Simulation summary

When tungsten substituting for aluminum (WAl) in ordered In0.5Al0.5P [No. 115] is calculated with r2SCAN (remark: this charge state isn't settled), the tungsten Bader net charge at a total defect charge of 0 is 1.03 e.